Relaxed structures from a DFT study of an O vacancy near the interface of amorphous SiO2 on β-Ga2O3(010)

They can include metastable forms and reference structures, such as a clean host or a free molecule. Learned potentials proposed many of the starting structures, and made any amorphous part.

A periodic cell (Ga64O175Si40), relaxed in HSE06:
279
Lattice="12.2476 0 0 -2.7362 11.2917 0 0 0 24.9266" pbc="T T T"
O 1.212 3.101 0.121
O 8.74 5.12 0.336
O 9.929 2.724 0.426
Ga 6.724 5.115 0.536
Ga 9.748 6.736 0.512
O 7.63 10.511 0.516
Ga 0.214 4.545 0.56
Ga 4.116 0.897 0.679
O 6.13 1.333 0.782
O 5.275 4.161 0.794
O 4.595 7.037 0.786
O 8.395 8.078 0.793
O 3.999 9.612 0.803
O 1.121 6.095 0.904
O 2.217 0.669 1.03
O 0.512 8.774 0.96
Ga 5.577 10.396 0.971
Ga -2.167 11.242 1.024
Ga 2.877 6.422 1.224
O -1.519 6.819 2.071
O -0.727 4.142 2.162
Ga 0.403 7.458 2.215
Ga 2.912 9.556 2.224
O -2.245 9.812 2.2
O 0.006 1.202 2.324
Ga 4.46 3.842 2.314
O 6.922 5.916 2.281
Ga 7.087 1.556 2.375
O 3.786 2.134 2.375
O 7.836 3.243 2.374
Ga 9.746 3.416 2.386
Ga 5.658 7.232 2.405
O 6.335 8.955 2.365
O 1.797 10.969 2.353
O 8.355 0.214 2.484
Ga 1.893 1.78 2.476
O 3.174 5.156 2.514
O 2.429 7.731 2.503
Ga 8.263 9.098 2.499
Ga 0.272 4.318 3.733
O 9.24 4.837 3.74
Ga 9.873 6.582 3.721
Ga -1.089 9.951 3.715
Ga 11.233 0.91 3.791
O 10.022 2.28 3.829
O 1.53 2.99 3.844
Ga 7.238 4.588 3.765
O 0.867 6.069 3.841
O 0.025 8.515 3.784
O 3.959 9.658 3.834
O 2.28 0.413 3.897
Ga 4.311 0.699 3.882
O 6.126 1.331 3.911
O 5.415 4.011 3.899
O 4.728 6.954 3.935
O 8.604 7.907 3.865
Ga 5.776 10.239 3.932
O 7.818 10.46 3.873
Ga 2.873 6.345 4.016
O -0.045 1.105 5.347
Ga 1.788 1.722 5.349
O -0.696 4.063 5.281
O -1.458 6.74 5.308
O -2.055 9.729 5.306
Ga 7.129 1.466 5.438
O 3.769 2 5.382
O 7.756 3.21 5.351
Ga 9.72 3.458 5.354
Ga 4.401 3.765 5.431
O 7.013 5.718 5.35
Ga 5.777 7.068 5.449
Ga 0.368 7.367 5.353
O 2.349 7.643 5.411
O 6.346 8.855 5.379
Ga 8.351 9.119 5.391
Ga 2.979 9.403 5.357
O 1.749 10.762 5.395
O 8.326 0.078 5.453
O 3.159 5.128 5.464
O 9.974 2.211 6.812
O 1.543 2.89 6.83
Ga 0.321 4.252 6.799
O 9.228 4.737 6.819
Ga 9.778 6.513 6.836
O 8.581 7.902 6.84
O 2.298 0.366 6.897
Ga 4.272 0.621 6.923
Ga 11.2 0.866 6.862
O 6.087 1.216 6.936
Ga 7.226 4.502 6.866
O 0.902 6.004 6.893
O 0.118 8.484 6.909
O 3.949 9.559 6.918
Ga -1.058 9.882 6.857
Ga 5.798 10.13 6.915
O 7.83 10.408 6.884
O 5.379 3.926 6.985
Ga 2.919 6.275 6.996
O 4.785 6.86 6.978
Ga 1.782 1.692 8.29
O 7.744 3.084 8.331
Ga 9.746 3.332 8.322
O -0.673 3.957 8.307
Ga 8.332 9.086 8.346
O 8.286 0.037 8.429
O -0.013 0.988 8.379
O 7.102 5.679 8.394
O -1.494 6.638 8.396
Ga 0.357 7.236 8.438
O 2.345 7.583 8.429
O 6.318 8.819 8.405
O -2.057 9.636 8.39
Ga 7.041 1.377 8.501
O 3.757 1.991 8.477
O 3.153 5.077 8.485
Ga 5.824 7.002 8.522
Ga 2.943 9.348 8.457
O 1.734 10.738 8.484
Ga 4.449 3.776 8.618
O 10.1 2.089 9.826
O 1.431 2.755 9.813
Ga 0.273 4.17 9.847
O 9.328 4.558 9.763
O 8.51 7.801 9.755
Ga 11.276 0.737 9.933
Ga 7.379 4.354 9.883
O 0.893 5.885 9.931
Ga 9.706 6.388 9.887
Ga -1.077 9.699 9.947
Ga 5.777 10.137 9.867
O 7.811 10.359 9.866
O 2.277 0.18 9.977
Ga 4.193 0.69 9.972
O 6.008 1.204 10.032
Ga 2.895 6.264 10.002
O 4.793 6.856 10.021
O -0.058 8.221 10.028
O 3.927 9.589 9.985
O 5.537 4.108 10.077
O 7.855 3.067 11.225
Ga 1.765 1.632 11.262
Ga 9.723 3.163 11.304
O 2.379 7.528 11.339
Ga 8.123 8.761 11.289
O 3.602 1.859 11.427
O -0.651 3.802 11.431
O 3.503 5.016 11.369
Ga 5.325 5.703 11.377
O 7.265 5.702 11.404
O 9.903 9.582 11.385
O 8.115 0.122 11.504
O 6.305 9.177 11.501
O 0.065 0.814 11.587
Ga 6.946 1.557 11.61
Ga 3.06 9.184 11.593
O 9.872 6.199 11.688
Ga 0.578 7.145 11.656
O 1.614 10.352 11.846
Ga 3.449 3.481 12.251
Si 8.442 6.262 12.477
Si -2.254 10.764 12.491
O 1.631 3.136 12.558
Si 5.548 10.173 12.581
O -0.053 8.478 12.738
Si 0.291 4.114 12.781
O 0.596 5.659 12.763
O 8.132 7.788 12.818
O 9.814 2.318 12.91
O -0.715 11.051 12.878
O 4.16 9.521 12.988
Si 0.533 9.929 13.005
O 5.913 1.535 13.08
O 5.136 6.151 13.154
O 9.02 10.454 13.693
O 4.547 3.673 13.844
O 8.576 5.36 13.803
O 6.422 10.663 13.82
O -0.393 3.471 14.088
Si 5.775 2.534 14.297
Si 10.517 2.575 14.318
Si 4.542 5.341 14.366
O 7.101 3.381 14.492
O 1.026 9.997 14.545
Si 7.777 10.892 14.652
O 2.992 5.563 14.8
O 10.789 1.137 15.032
Si 8.31 4.316 14.993
O 9.589 3.419 15.327
O 5.49 5.41 15.638
O 1.285 7.524 15.633
O 5.35 1.831 15.671
Si 1.229 9.141 15.896
O 7.683 9.944 15.936
Si 2.334 6.354 16.068
O 7.923 5.025 16.385
O 6.998 7.434 16.366
O 2.641 9.591 16.546
O 5.168 9.296 16.585
Si 6.614 5.914 16.677
O 3.6 7.14 16.719
Si 6.73 8.957 16.779
O 0.116 9.504 17.012
O 1.665 5.278 17.102
Si 4.901 2.009 17.223
Si 3.811 8.682 17.175
O 3.429 1.311 17.272
O 4.705 3.608 17.522
O 0.913 1.809 18.245
O 6.115 5.678 18.203
O 10.572 2.04 18.306
O 6.994 9.091 18.345
O 7.978 1.948 18.43
Si 2.431 1.339 18.545
O 8.873 10.902 18.455
Si 1.126 5.467 18.641
Si -0.022 9.659 18.621
O -0.48 5.349 18.723
Si 5.324 4.405 18.809
O 3.721 8.633 18.794
Si 11.812 1.169 18.86
Si 6.467 1.812 19.038
O 1.612 6.963 18.955
Si 9.293 2.592 19.13
O -1.143 8.599 19.051
O -0.467 11.131 19.084
O 9.45 4.196 19.238
Si 7.899 9.938 19.339
O 1.351 9.439 19.443
O 3.127 2.333 19.598
O 6.222 3.33 19.622
Si 2.38 8.208 19.608
O 1.658 4.453 19.793
O 4.156 4.82 19.835
Si 10.579 5.198 19.812
O 9.829 6.589 20.065
Si 10.131 8.149 20.237
O 8.731 8.906 20.225
O 6.318 0.745 20.258
Si 3.018 3.769 20.348
O 6.989 10.809 20.34
O 11.723 1.176 20.495
O 9.296 2.067 20.663
Si 10.239 0.843 21.143
O 2.685 7.815 21.125
O -0.998 4.786 21.243
Si 5.735 0.409 21.75
O -1.439 8.519 21.65
O 4.225 0.954 21.825
O 3.203 3.427 21.917
O 3.211 10.131 22.081
Si 2.878 8.608 22.513
O 10.134 0.613 22.689
Si 11.118 4.19 22.723
Si 3.433 2.015 22.782
O -0.245 2.845 22.824
O 6.568 1.218 22.881
O 9.535 3.828 22.932
O 1.921 1.436 22.983
O 4.107 7.786 23.228
Si -1.873 8.687 23.179
O 1.552 8.448 23.419
O 8.834 9.285 23.365
Si 0.766 2.103 23.846
O 10.341 7.258 23.869
O -0.842 9.69 23.904
O -0.805 5.01 24.073
O 6.368 6.269 24.051
O 4.09 2.201 24.211
Si 5.299 7.44 24.228
O 6.238 8.809 24.302
Ga 10.204 0.956 24.429
Si 7.016 1.558 24.358
O 7.498 3.132 24.354
Si 9.002 3.724 24.426
Si 0.712 9.432 24.448
O -0.148 0.882 24.512
O 1.541 10.774 24.464
Si 7.814 9.106 24.575
O 8.341 0.636 24.713

A periodic cell (Ga128O351Si80, charge +2), relaxed in HSE06:
559
Lattice="9.5114 11.2917 0 -14.9839 11.2917 0 0 0 24.9266" pbc="T T T"
O -1.513 14.441 0.097
O 1.21 3.148 0.171
O -6.271 16.416 0.28
O -3.565 5.144 0.351
Ga -2.436 6.687 0.414
O -5.064 14.025 0.39
Ga -5.207 18.022 0.436
O -2.351 2.749 0.502
Ga -5.561 5.151 0.528
O -4.597 10.54 0.459
Ga -8.25 16.465 0.52
O 7.665 10.52 0.575
Ga -2.523 15.847 0.604
Ga 0.196 4.56 0.66
O -3.813 8.085 0.739
Ga -10.889 12.139 0.697
Ga 1.361 12.189 0.696
O -9.662 15.441 0.727
O 4.597 7.039 0.788
O -7.664 7.06 0.769
O -8.248 9.625 0.775
O 3.96 9.601 0.825
O -8.833 12.617 0.786
O 2.496 15.491 0.773
O -6.576 19.37 0.768
O 1.122 6.116 0.89
Ga -6.661 10.392 0.941
O 3.349 12.63 0.852
O -1.613 17.397 0.905
O -2.314 20.046 0.942
O 0.51 8.781 0.955
Ga 5.546 10.363 1.025
Ga -14.455 11.251 1.039
Ga -2.192 11.279 0.984
O -12.797 11.948 1.029
O -0.538 11.983 1.015
Ga 2.877 6.43 1.218
Ga 0.143 17.711 1.222
O -1.507 6.805 2.013
O -4.271 18.086 2.032
O -0.723 4.128 2.236
Ga 0.398 7.46 2.196
Ga -9.315 9.553 2.21
O -2.24 9.835 2.163
Ga -10.513 15.115 2.23
O -3.468 15.416 2.179
Ga -2.345 18.745 2.208
O -4.993 21.1 2.207
O -5.349 5.923 2.278
O -5.891 8.959 2.318
Ga 2.89 9.55 2.256
O -10.458 10.949 2.338
O -2.747 12.508 2.306
O -11.2 13.413 2.346
Ga 1.717 15.129 2.304
O -8.061 17.216 2.276
O -0.01 1.202 2.35
Ga -2.509 3.41 2.438
Ga -6.598 7.248 2.392
Ga 5.651 7.229 2.413
O 6.329 8.947 2.366
O 1.759 10.948 2.378
O -6.607 11.509 2.444
Ga -7.884 12.846 2.376
Ga 4.346 12.835 2.424
O 1.039 13.422 2.38
O -7.14 14.532 2.352
O 5.088 14.52 2.406
Ga -5.24 14.701 2.39
O 3.192 5.144 2.48
O -9.833 7.742 2.486
O 2.423 7.719 2.513
Ga -3.956 9.076 2.463
O 5.607 11.487 2.529
Ga -13.094 13.058 2.486
Ga -0.85 13.062 2.488
O 0.428 16.445 2.511
Ga -6.722 20.377 2.498
O -3.009 4.834 3.733
Ga -2.355 6.567 3.678
Ga -1.088 9.946 3.683
Ga -7.747 15.876 3.747
O -5.755 16.118 3.738
Ga -5.115 17.863 3.702
Ga -3.839 21.224 3.715
Ga -1.02 0.888 3.822
Ga 0.291 4.294 3.788
Ga -5.013 4.591 3.753
O 0.883 6.048 3.849
O -3.616 7.898 3.833
O 0.017 8.499 3.763
O -8.263 9.654 3.808
O -4.416 10.445 3.844
Ga -3.751 12.191 3.786
O -4.971 13.557 3.828
O -9.562 15.282 3.826
Ga -2.474 15.595 3.753
O -1.875 17.344 3.842
O -2.738 19.776 3.782
O -2.23 2.26 3.867
O 1.549 2.967 3.868
O 4.725 6.94 3.94
O -7.53 6.961 3.92
O 3.957 9.643 3.856
Ga -6.441 10.239 3.901
O 7.813 10.438 3.892
O -12.706 11.678 3.892
O -0.468 11.7 3.897
Ga -10.674 11.964 3.877
Ga 1.564 11.978 3.902
O -8.855 12.598 3.898
O 3.376 12.602 3.946
O -1.217 14.27 3.857
O 2.678 15.291 3.885
O -6.39 19.179 3.864
Ga 2.872 6.328 4
Ga 5.778 10.227 3.964
Ga 0.131 17.622 4.01
O -0.68 4.034 5.324
O -5.226 5.708 5.335
O -1.446 6.716 5.277
Ga 0.37 7.351 5.33
O -5.876 8.839 5.349
Ga -9.244 9.378 5.33
O -2.042 9.722 5.281
O -7.236 14.477 5.344
Ga -10.597 15.024 5.33
O -3.457 15.339 5.291
O -4.212 18.005 5.309
Ga -2.379 18.631 5.347
O -4.803 20.984 5.309
O -0.04 1.076 5.372
Ga -2.515 3.431 5.388
O 3.166 5.108 5.442
Ga -6.462 7.057 5.423
O -9.903 7.627 5.401
O 2.356 7.626 5.417
O 6.348 8.835 5.398
Ga -3.875 9.101 5.368
Ga 2.979 9.393 5.379
O -10.491 10.722 5.377
O 1.736 10.741 5.412
O -6.634 11.36 5.425
O -2.794 12.392 5.352
Ga -7.854 12.728 5.427
Ga -13.191 12.978 5.366
Ga -0.96 13.003 5.357
O -11.213 13.256 5.35
O 1.025 13.279 5.389
O 5.032 14.484 5.365
Ga -5.281 14.726 5.357
Ga 1.671 15.042 5.418
O 0.424 16.401 5.45
O -7.989 16.983 5.356
Ga -6.636 20.377 5.405
Ga 5.773 7.051 5.453
O 5.601 11.361 5.477
Ga 4.399 12.747 5.456
O -2.254 2.186 6.843
Ga 0.355 4.215 6.831
O -3 4.72 6.816
Ga -2.447 6.493 6.815
O -3.633 7.894 6.824
Ga -1.05 9.867 6.834
O -5.033 13.488 6.824
O -1.211 14.165 6.839
Ga -2.437 15.522 6.806
O -5.798 16.013 6.837
Ga -1.032 0.838 6.896
O 1.572 2.844 6.859
Ga -5.001 4.486 6.851
O 0.923 5.979 6.905
O -7.453 6.847 6.95
O 0.125 8.467 6.882
O -8.261 9.536 6.884
O 3.962 9.549 6.935
Ga -6.414 10.116 6.884
Ga 5.813 10.124 6.93
O -4.396 10.394 6.865
O 7.843 10.379 6.912
O -12.69 11.6 6.886
O -0.447 11.649 6.9
Ga -10.713 11.853 6.917
Ga 1.534 11.908 6.928
Ga -3.79 12.151 6.875
O -8.897 12.454 6.917
O 3.354 12.485 6.945
O -9.619 15.173 6.889
Ga -7.778 15.753 6.858
O -1.845 17.271 6.891
Ga -5.197 17.777 6.855
O -6.413 19.155 6.872
O -2.644 19.73 6.91
Ga -3.812 21.131 6.859
Ga 2.916 6.271 6.969
O 4.782 6.856 6.984
O 2.66 15.201 6.965
Ga 0.188 17.545 6.974
Ga -2.471 3.311 8.343
O -0.637 3.935 8.338
Ga -3.881 9.081 8.333
Ga -13.182 12.9 8.327
Ga -0.965 12.958 8.291
O -7.307 14.345 8.342
O 5.028 14.36 8.331
Ga -5.284 14.603 8.329
O -3.444 15.243 8.312
O -0.001 0.957 8.418
O -5.123 5.665 8.371
O -1.472 6.62 8.379
Ga 0.364 7.239 8.413
O -9.888 7.559 8.402
O 2.363 7.579 8.428
O -5.885 8.804 8.379
O 6.342 8.807 8.433
Ga -9.252 9.304 8.423
O -2.037 9.643 8.377
O -6.66 11.313 8.399
O 5.58 11.318 8.438
O -2.779 12.296 8.409
O -11.215 13.179 8.409
Ga -10.611 14.962 8.43
O -4.255 17.896 8.447
Ga -2.387 18.503 8.432
Ga -6.642 20.348 8.376
O -4.796 20.895 8.409
O 3.197 5.081 8.476
Ga -6.392 6.991 8.475
Ga 5.795 7.014 8.534
Ga 2.949 9.353 8.47
O -10.495 10.659 8.47
O 1.729 10.731 8.491
Ga -7.948 12.61 8.479
Ga 4.329 12.655 8.489
O 1.029 13.274 8.465
O 0.429 16.347 8.458
O -8.033 16.879 8.465
Ga 1.734 15.058 8.594
O -2.899 4.553 9.743
O -5.78 15.845 9.719
O 1.543 2.772 9.798
O -3.693 7.804 9.753
Ga -6.41 10.113 9.834
O -1.279 14.049 9.797
Ga -2.438 15.459 9.81
O -6.477 19.058 9.823
O -2.122 2.082 9.857
Ga 0.334 4.147 9.861
Ga -4.853 4.343 9.864
Ga -2.514 6.375 9.878
O -8.261 9.573 9.946
Ga -1.058 9.695 9.939
Ga 5.795 10.133 9.883
O 7.824 10.337 9.936
O -4.422 10.372 9.863
O -4.928 13.423 9.876
Ga -7.782 15.602 9.895
O -1.816 17.173 9.908
Ga -5.325 17.625 9.934
Ga 0.188 17.557 9.95
Ga -0.945 0.73 9.986
O 0.943 5.877 9.954
Ga 2.911 6.296 9.971
O -7.437 6.869 9.961
O 4.772 6.988 10.043
O -0.031 8.221 9.99
O 3.927 9.63 9.998
O -12.682 11.466 9.986
O -0.452 11.477 9.985
Ga -10.754 11.832 9.994
Ga 1.471 12.003 9.951
Ga -3.744 12.066 9.971
O -8.925 12.377 10.036
O 3.303 12.483 10.022
O -9.619 15.077 10.008
O -2.792 19.496 10.019
Ga -3.795 20.992 9.954
O 2.812 15.39 10.059
O 5.167 14.383 11.229
Ga -2.468 3.205 11.315
Ga -6.901 5.752 11.334
O -9.827 7.539 11.294
O 2.409 7.556 11.347
Ga -4.087 8.734 11.3
Ga -0.951 12.939 11.252
O -7.211 14.437 11.268
Ga -5.299 14.628 11.289
O 0.797 16.354 11.341
Ga -6.832 20.069 11.338
O -0.599 3.818 11.434
O -4.98 5.711 11.355
O -2.338 9.599 11.377
Ga -13.128 13.068 11.357
O -11.257 13.123 11.368
O 0.894 13.144 11.422
O -3.357 15.127 11.396
O -5.053 20.878 11.411
O 3.629 5.216 11.465
O -5.909 9.142 11.497
O 6.293 9.098 11.547
Ga -9.138 9.184 11.54
O -6.765 11.406 11.496
O 5.466 11.396 11.48
Ga -10.778 14.838 11.489
O 0.141 0.842 11.591
Ga 0.611 7.09 11.641
Ga 3.036 9.24 11.595
O -2.644 12.12 11.622
Ga -7.947 12.803 11.566
Ga 4.298 12.845 11.555
O -8.039 17.05 11.571
Ga -2.099 18.447 11.617
O -2.374 6.137 11.683
Ga 5.16 6.344 11.717
O -5.353 17.168 11.75
O -10.605 10.364 11.755
O 1.569 10.328 11.876
Ga 0.783 14.8 12.177
O 1.747 3.211 12.506
Si -3.81 6.219 12.457
Si -2.242 10.759 12.506
O -1.04 14.475 12.505
Si -4.936 22.089 12.492
Si -6.661 10.148 12.564
Si 5.57 10.174 12.587
Si -6.732 17.479 12.558
O -0.141 8.412 12.65
Si -2.392 15.428 12.729
O -2.131 16.982 12.745
O -2.76 19.783 12.681
Si 0.406 4.091 12.771
O 0.647 5.659 12.809
O -4.081 7.747 12.824
O -2.387 2.334 12.913
O -8.081 9.559 12.95
Si -11.669 9.933 12.946
O -12.902 11.063 12.883
O -5.21 13.735 12.877
O -6.823 19.043 12.851
O 4.155 9.584 12.978
Si 0.491 9.823 12.995
O -0.713 10.987 12.963
O 3.281 12.834 13.023
O -7.088 6.303 13.085
O -8.981 12.883 13.053
O 4.711 6.637 13.497
O -9.85 15.348 13.473
O -3.766 5.253 13.744
O -3.234 10.428 13.695
O 2.003 15.074 13.679
O -5.917 21.766 13.694
O -5.826 10.614 13.841
O 6.463 10.65 13.817
O -6.759 16.583 13.905
O -3.043 14.731 14.024
O -0.295 3.437 14.08
Si 3.074 13.838 14.215
Si -4.418 13.908 14.246
Si -9.141 13.974 14.171
Si -1.656 2.587 14.308
Si 1.943 16.708 14.291
Si -10.195 16.675 14.439
O 1.056 9.691 14.51
O -11.109 9.944 14.463
Si -4.467 10.9 14.64
Si 7.817 10.902 14.65
O 4.405 14.54 14.721
O 0.402 16.783 14.796
O -4.2 12.455 14.947
O -7.785 14.381 14.899
O -1.431 1.143 15.041
Si -3.895 4.278 15.013
Si -6.654 15.524 15.111
O -2.563 3.457 15.318
O -10.294 13.689 15.276
O -5.246 14.817 15.286
O 3.385 4.806 15.415
O 2.304 13.137 15.427
O -6.586 5.541 15.54
O -1.322 18.711 15.496
O 1.45 7.157 15.605
O -9.156 16.826 15.631
Si 1.302 8.818 15.827
Si -10.95 9.023 15.779
O 7.708 9.945 15.934
O -4.552 10.042 15.998
Si -0.285 17.58 16.034
Si 2.412 6.059 16.306
Si -11.103 14.573 16.331
O -4.197 5.092 16.371
O 5.231 8.951 16.436
O 2.714 9.293 16.431
O -5.111 7.51 16.524
O -9.593 9.524 16.501
O -7.063 9.271 16.575
O -6.874 16.234 16.552
O -7.624 18.739 16.648
Si -5.511 5.965 16.667
O -8.577 7.1 16.738
O 3.692 6.869 16.833
Si -5.496 9.03 16.83
Si 6.799 8.951 16.808
Si -8.105 17.229 16.82
O -12.123 9.251 16.868
O -12.328 13.723 16.86
O 0.195 9.184 16.951
Si 1.895 13.378 16.954
Si 3.884 8.474 17.148
O 0.336 12.952 17.062
O -0.952 16.522 17.093
Si -8.42 8.655 17.169
O 1.659 5.067 17.325
O 2.041 14.93 17.39
O -10.152 15.02 17.524
O -4.361 13.63 17.677
O 2.834 12.516 17.957
O -6.047 5.638 18.164
O -12.188 11.444 18.234
Si -12.584 12.979 18.299
O -8.707 16.959 18.301
O -5.332 9.298 18.402
O 6.766 9.349 18.351
Si -12.19 9.842 18.373
O -1.661 2.214 18.517
Si -0.015 9.62 18.501
Si -0.37 12.725 18.492
O -1.914 13.25 18.524
O 5.29 13.275 18.53
O 0.848 1.86 18.578
O 8.743 11.017 18.584
Si -3.396 12.739 18.634
O -6.815 13.338 18.638
Si -1.507 16.744 18.616
O -3.531 11.164 18.674
O -0.423 11.155 18.749
Si 2.631 15.667 18.72
O -3.106 16.515 18.687
Si 1.086 5.437 18.839
O -8.559 8.649 18.788
O 3.723 8.569 18.757
Si -5.418 14.118 18.801
O -0.513 5.367 18.913
O 1.611 6.95 18.939
Si -9.547 15.704 18.877
O -1.168 18.287 18.89
O -1.262 8.738 18.997
O -4.014 20.537 19.034
Si -0.518 1.239 19.088
Si 3.809 13.037 19.151
Si -2.985 2.688 19.301
O -5.425 15.61 19.332
O 1.315 9.422 19.401
O -10.952 9.488 19.357
Si 7.752 10.018 19.405
O -11.748 13.736 19.447
O -2.883 4.295 19.455
Si -4.498 10.106 19.47
Si -9.932 8.249 19.564
Si 2.369 8.214 19.593
O 0.424 13.611 19.569
O 3.422 14.555 19.584
O 1.466 16.112 19.735
O -8.652 14.679 19.751
O -0.994 15.776 19.814
Si -4.25 16.665 19.809
O -4.859 18.129 19.757
O -10.749 16.128 19.853
O 1.695 4.494 19.997
Si -1.753 5.325 19.968
Si -7.815 13.329 19.965
O -4.386 13.257 19.995
O -2.495 6.744 20.072
Si -4.853 19.696 20.107
O -6.387 20.143 20.104
Si -2.188 8.306 20.227
O -3.587 9.1 20.29
O -8.747 12.078 20.34
Si 0.369 15.061 20.324
Si 3.102 3.774 20.372
O -5.478 10.965 20.434
O 3.704 12.025 20.392
O 6.896 10.81 20.508
O -0.623 1.169 20.711
O 6.481 13.395 20.808
O -9.67 7.818 21.083
O 2.664 7.831 21.111
O -6.654 13.334 21.114
Si -5.344 12.391 21.179
Si 7.385 12.148 21.304
O -3.721 16.347 21.309
O -1.086 5.018 21.424
O -1.451 8.682 21.604
O -4.266 19.963 21.575
Si -9.372 11.631 21.811
Si 3.021 11.683 21.828
O -10.892 12.131 21.846
O 1.51 12.234 21.831
O -11.671 14.654 21.905
O 0.576 14.726 21.885
O -9.083 10.074 22.061
O 3.214 10.11 22.115
Si -9.427 8.554 22.498
Si 2.856 8.596 22.523
O -4.744 12.258 22.599
O 7.273 11.934 22.84
Si -11.595 13.257 22.809
Si 0.727 13.317 22.774
O -2.878 14.325 22.753
Si -3.834 15.628 22.751
O -0.253 3.013 22.903
Si -1.203 4.31 22.855
O -8.564 12.45 22.938
O -0.818 12.794 22.923
O -5.401 15.18 22.894
O -2.759 3.85 23
O 3.821 12.472 22.98
O -13.144 12.797 22.979
Si -1.9 8.752 23.142
Si -4.673 20.029 23.121
O -8.165 7.767 23.189
O 4.087 7.779 23.235
O -3.44 9.352 23.318
O -10.74 8.403 23.42
O 1.515 8.448 23.407
O -6.199 20.64 23.351
O -1.97 7.285 23.741
O -4.729 18.568 23.746
Si -1.959 13.479 23.801
Si 0.725 2.178 23.89
O -0.867 9.709 23.922
O -3.609 20.98 23.868
O -5.903 6.283 24.023
O -8.608 17.619 24.036
Si -6.969 7.453 24.205
Si 5.29 7.477 24.238
O -10.939 13.441 24.232
O 1.345 13.49 24.217
O -7.457 14.378 24.249
O -3.597 16.368 24.166
O -0.966 5.067 24.28
O -6.014 8.821 24.276
O 6.212 8.861 24.344
Si -11.583 9.404 24.438
Si 0.697 9.443 24.448
Ga -4.777 12.283 24.41
Si -7.974 12.828 24.353
Si 4.257 12.84 24.447
O 4.728 14.411 24.411
Si -5.984 15.021 24.378
O -0.183 0.955 24.547
Si -3.295 3.727 24.493
Si -4.429 9.11 24.55
O -10.728 10.733 24.461
O 1.528 10.784 24.46
O -2.885 12.251 24.454
O -6.635 11.886 24.614
Ga 7.436 12.273 24.568
Si -7.179 20.426 24.591
O 5.577 11.935 24.842
